Calculated properties

formula & case & functional & remark & correlation energy U including structural relaxation [eV] \\
\hline
peroxide defect (q = +2) formed by hole self-trapping in amorphous In-Zn oxide with In:Zn = 2:1 & within a few Å of a VBM O site, initial bond lengths: O–Zn 1.88 and 1.90 Å, O–In 2.05 Å & hybrid DFT (HSE06) & a learned potential made the glass; not checked against measurements, and a related check on crystals missed; a single hole may be bound too weakly; one site in one model; includes a lasting rearrangement of the glass; a lower form of another sort isn't counted & -1.05 \\
peroxide defect formed by hole self-trapping (charge state +2) in amorphous In-Ga-Zn-O (In:Ga:Zn = 1:2:1) & within a few Å of an O site at the valence band maximum, originally coordinated to one Ga (1.88 Å) and three Zn (1.95, 2.00, 2.08 Å) & DD-PBE0 & a learned potential made the glass; not checked against measurements, and a related check on crystals missed; a single hole may be bound too weakly; one site in one model; includes a lasting rearrangement of the glass; a lower form of another sort isn't counted & -1.74 \\